{"compound": "Pb2TiNbO6", "space_group": "P4/mmm", "system": "-4.5% uniaxial strain along [110], other dimensions held", "method": "DFT (PBEsol)", "average DOS within approximately ±0.2 eV of the Fermi level [states/eV per atom]": 0.221, "stress along the uniaxial loading direction (positive for tension) [GPa]": -14.94}
{"compound": "TaWNi6", "space_group": "P-6m2", "method": "DFT (PBEsol)", "average DOS within approximately ±0.2 eV of the Fermi level [states/eV per atom]": 0.586}